Computed values

* Mn₃Ga₄Si₃N₁₀ [C2], element: Ga: r²SCAN main component V_zz of the gallium EFG tensor -2.71 10²¹ V/m², asymmetry parameter of the electric field gradient at the gallium site 0.72, nuclear quadrupole coupling constant (NQCC) of gallium-69 11.22 MHz, pure quadrupole resonance frequency of ⁶⁹Ga 6.08 MHz